Simulation summary

At the harmonic transition-state theory on RPBE//rev-vdW-DF2 level, the reaction Rh(CH2CHCHCH2)(Cp)* → Rh(cyclo[CCHCHCHCH])(CH2CHCHCH2)* + H* on Rh(111) precovered with 1.9 (Cp) per nm² (surface cell area 1.57 nm²) (remark: may be too fast, as any rise to the separated fragments isn't counted) shows a log10(sr) at 300 °C, with sr the reactive sticking coefficient without blocking by the layer of -23.3.

At the r2SCAN level, the Zr–O complex (Zr_Y–O_i) in cubic Y2O3 (lowest formation energy configuration for each q) (remark: the supercell may bias an open shell's anisotropy; unreliable, as a carrier is only weakly bound; not checked against measurements) shows a lowest principal value of the elastic dipole tensor for q = -2, EF = E_VBM (positive = expansive) of 1.5 eV, a second-largest principal value of the elastic dipole tensor Pij at q = -2 with the Fermi level at the valence band edge (positive sign for expansion) of 4.0 eV and a largest principal value of the elastic dipole tensor in charge state -2 with the Fermi level at the VBM (positive for lattice expansion) of 7.4 eV.

At the rev-vdW-DF2 level, CH3CH2OH* on N(CH3)2-precovered Mo(110), 4.5 N(CH3)2 nm⁻² (surface cell area 1.12 nm²) (remark: this method missed its lab check on clean surfaces; the layer rearranges into a higher form than its reference, and a lower one may exist; it binds differently on the clean surface) shows a ΔE_ads relative to the clean surface (positive = weaker adsorption) of 0.60 eV.

According to r2SCAN+rVV10 on rescaled rev-vdW-DF2 geometries, ferromagnetic Ni(100) with subsurface interstitial H (1.8 H nm⁻², minimum-energy site for 2.15 Å ≤ depth ≤ 4.3 Å) has an absorption energy per H atom with respect to H2 gas (negative when exothermic) of 0.11 eV.

At the rev-vdW-DF2 level, N adsorbed on Ru(10-10) (4.3 N/nm² adlayer (3 per cell), weakest-bound atom in its most stable position, in the presence of the other adatoms) shows a height of N relative to the top atomic plane of the clean surface of 0.95 angstrom, a nearest-neighbor N–Ru distance of 1.90 angstrom, a minimum separation between this N and the remaining N adatoms of 3.54 angstrom and a Bader charge on N of -0.81 e.

According to optB86b-vdW on r2SCAN geometries, vacancy-assisted Mn migration in ZrB2 [P6/mmm, no. 191] (substitutional on the Zr site, paired with V_Zr) (remark: not checked against measurements; may not be converged with the cell's size) has a solute–vacancy binding energy (positive = attractive) of 0.02 eV.

At the one-shot HSE06 on r2SCAN+rVV10 orbitals and geometries level, a free-standing α-PbO2-type (Pbcn) SnO2(001) slab with 2 cation layers (indexing cell: 4.7 × 5.7 × 5.2 Å, adsorbates: none) (remark: not checked against measurements; the film left that phase as it relaxed, and what it became depends on the search) shows a surface excess energy per unit area relative to the parent crystal, averaged over both sides of 1.448 J/m^2 and a ΔE vs. bulk rutile (P42/mnm) of 1283.2 meV per cation.

According to HSE06 ΔSCF on r2SCAN+rVV10 geometries, an N atom (bonded to 2 C and Ta; one of 4 alike) of intact adsorbed Ta(NMe2)5 on bare GaAs(110) (coverage 0.74 per nm²) (remark: not checked against measurements) has a N 1s core-level shift referenced to N with 2 C neighbours and one Ta neighbour in Ta(NMe2)5 vapour, averaged over 5 such atoms of -0.09 eV.

According to r2SCAN, In on Si's site at the Si core of the 90° Shockley partial in SiC [F-43m, no. 216] (Burgers vector 1/6⟨112⟩, line along ⟨110⟩, glide plane (111), core structure: glide set, with the double-period reconstruction, one defect per 12.3 Å of line) has a nearest-neighbor distance of In at the dislocation core, charge state +1 of 2.09 angstrom, a Löwdin atomic charge of In at the dislocation core (defect charge state +1) of 0.69 e, a core-centre distance of the minimum-energy site, charge +1 of 0.8 angstrom and an excess Voronoi volume of its most stable site in the clean dislocation core, for charge state +1 of 11.7 %.

At the r2SCAN level, a near-interface N dangling bond back-bonded to three Ga atoms in Al2O3/GaN(0001) (1.1 Å into the GaN from interface 2, the N face, (000-1), of GaN against Al2O3, total charge 0, reaction: N• + H2 → N-H + H) (remark: one path at one site in one model; not checked against measurements) shows a reaction energy at infinite separation of reactants and products of -0.09 eV.

At the transition-state theory on HSE06-D3(BJ)//r2SCAN+rVV10 level, the reaction Ge2H6(g) → Ge2H5* + H* (dissociative adsorption) at the two atoms of the upper terrace's last dimer (bare Si and bare Si) on otherwise H-covered Si(001)-2×1 with rebonded SB steps (4.73 nm² cell) (remark: r2SCAN+rVV10 missed its lab check on barriers) shows a log10 r (r in s⁻¹ per free site), from the gas phase at 1 Torr and 400 °C of 3.6, a log10 r (r in s⁻¹ per free site), from the gas phase at 1 Torr and 600 °C of 3.1, a log10 r (r in s⁻¹ per free site), from the gas phase at 1 Torr and 800 °C of 2.8, a log10 r (r in s⁻¹ per free site), from the gas phase at 1 Torr and 1000 °C of 2.7, a log10 of the surface reaction rate constant in s⁻¹, starting from the adsorbed state, at 400 °C of 11.1 and a log10 of the surface reaction rate constant in s⁻¹, starting from the adsorbed state, at 600 °C of 11.4.

At the r2SCAN+rVV10 level, the reaction Si-CH3 + HBr → Si-Br + CH4 of one molecule with one Si-CH3 bond in hydrogenated amorphous silicon carbide (SiC:H) with 42% H (modelled as Si40C44H60) (at one 1.87 Å bond picked for a low transition state, with the attacked Si bonded to 1 H and 3 C, and the leaving C to 3 H and 1 Si at angles of 107°, 112° and 114° to the bond, at the transition state) (remark: the glass is a bond-switching model; a higher saddle may lie on the way) shows a net charge on the attacked Si by Bader partitioning of 2.65 e, a q_Bader(leaving C) of -0.54 e, a q_Bader(Br of the molecule) of -0.65 e and a transferred-H Bader charge of 0.23 e.

According to HSE06, Ca on Hf's site next to a vacancy of O in monoclinic HfO2 [P21/c] (in its lowest form at each charge) (remark: its two charges lie on unlike sites or axes; not checked against measurements) has a (-1/0) level relative to the valence band maximum of 4.31 eV, a dε(0/-1)/dP, referenced to the VBM of 1 meV/GPa and a d(EC − ET)/dp, 0/-1 level of -1 meV/GPa.

According to r2SCAN, a free-standing 1.48 nm thick (11-20) film of Al3Pd2 [P-3m1, no. 164] (thickness of 7 atomic planes) has a density of states at the Fermi level of 0.339 states/(eV atom).

At the HSE06 on r2SCAN geometries level, an O atom (neighbours Ga at 1.91 Å (which has 5 O), Zn at 1.93 Å (4 O), Zn at 2.05 Å (4 O), Zn at 2.08 Å (4 O); 2.76 Å from the defect) at interstitial H (charge -1; as H on metal; nearest metals Zn at 1.6 Å, Ga at 2.6 Å, Zn at 2.7 Å, Zn at 3.0 Å and Ga at 3.0 Å) in amorphous Ga-Zn mixed oxide with a molar Ga-to-Zn ratio of 1:5 (remark: such values missed their lab check; a learned potential made the glass; usually not the lowest form at this charge; includes a lasting rearrangement of the glass; the sign means little, as η is near 1) shows a ¹⁷O quadrupole coupling C_Q (eQV_zz/h) of 2.25 MHz and an electric field gradient asymmetry parameter of 1.

At the r2SCAN level, the C–H complex (C_Si–H_i) in low quartz (SiO2) (μ_tot(q = +1) = 0 μB, μ_tot(q = 0) = 1 μB, q = 0 in a metastable atomic configuration) (remark: one charge is never the lowest (negative U)) shows a mass-weighted lattice relaxation ΔQ between the +1 and 0 charge states of 3.03 amu^½ Å and a largest single-atom relaxation between charge states +1 and 0 of 0.72 angstrom.

According to PBEsol + Landauer transport, Ag at the Σ3(112)[1-10] symmetric tilt GB in fcc Ir (substitutional (Ir replaced), solute loading 2.76 atoms per nm²) (remark: the same calculation in r2SCAN missed its lab check on pure metals' clean boundaries; may not be converged) has a ΔγGB (specific resistance change from the clean GB) of 0.080 fΩ m², an area-normalized resistance of 0.642 fΩ m², a 1 − T̄ (T̄ = mean electron transmission probability) of 56.4 % and an areal Landauer conductance of 0.8780 ×10¹⁵ S/m².

At the r2SCAN+rVV10 level, a threefold-coordinated Ge with two Si and one Ge neighbours and an unpaired dangling bond, near SiO2 on relaxed Si0.25Ge0.75(001) (0.9 Å into the Si0.25Ge0.75 from interface 1, total charge 0, reaction: Ge-H + HF → Ge-F + H2) (remark: one path at one site in one model; an end point may not be fully relaxed; not checked against measurements) shows an initial-state energy EIS referenced to the isolated neutral passivated dangling bond and HF(g) of -0.41 eV, a transition-state energy relative to the isolated neutral passivated site and gas-phase HF of 1.33 eV, an energy of the final configuration relative to an isolated uncharged passivated centre and one HF molecule in vacuum of 0.42 eV and a reaction energy at infinite separation of reactants and products of -0.45 eV.

At the HSE06 on r2SCAN geometries level, an O atom (bonded to 2 In and 2 Ga at 1.94 to 2.36 Å) in amorphous In-Ga mixed oxide with a molar In-to-Ga ratio of 2:1 (quenched, defect-free, sample ID 4) (remark: such values missed their lab check; a learned potential made the glass; the sign means little, as η is near 1) shows a ¹⁷O quadrupole coupling C_Q (eQV_zz/h) of 2.81 MHz.

At the r2SCAN-D4//ωB97X-D3(BJ) level, the gas-phase protolysis Ir(CH2CHCHCH2)Cp + HCOOH → Ir(CH2CHCHCH2)(HCOO) + CpH (remark: the same calculation in ωB97M-V missed its lab check on activation energies; the saddle lies below the separated products) shows a H(TS) − H(separated reactants) at 298 K on the singlet (S = 0) surface of 99.3 kJ/mol.

At the rev-vdW-DF2 level, the reaction Si3H8* → SiH3SiH2* + SiH3* on Si-terminated C54-TiSi2(111) precovered with 5.9 I per nm² (1.36 nm² cell) (remark: this method missed its lab check on clean surfaces' barriers; it may split as it lands; the layer has a lower arrangement that the search missed; the layer rearranges into a higher form than its reference, and a lower one may exist) shows an activation barrier relative to the adsorbed reactant of 1.24 eV.

According to r2SCAN+rVV10, an O vacancy near the interface of amorphous Al2O3 on monolayer WSe2 (1.7 Å into the amorphous Al2O3 from interface 1, total charge 0, reaction: the O vacancy + H2 → 2 H on its cations) (remark: one path at one site in one model; may include a change elsewhere in the stack; not checked against measurements) has an activation energy of the forward reaction of 0.93 eV, an ETS − EFS of 1.80 eV and a reaction energy of -0.87 eV.

At the B3LYP-D4/C-PCM level, the intermediate in the aqueous cleavage of the Si-N bond of Si(CH3)2(NH2)-NHSiH3 (a cluster model of SiCN) by OH⁻ with N(CH3)4⁺ (3 further explicit waters, etchant at 1 mol/L, its parts already together, associative path; at this point: adduct) shows a Si–N(leaving group) distance of 1.772 angstrom, a d(Si–O) of the new bond of 2.006 angstrom and an angle between the newly formed bond and the leaving-group bond of 83 °.

According to r2SCAN, the Fe–Li complex (Fe_Ga–Li_i) in monoclinic Ga2O3 (lowest formation energy configuration for each q) (remark: the supercell may bias an open shell's anisotropy; not checked against measurements) has a rate of change of formation energy with (001) in-plane biaxial tensile strain at charge 0 of -216 meV/% and a ∂E_form/∂ε for [100] uniaxial loading with free lateral relaxation, tensile strain positive, charge 0 of -105 meV/%.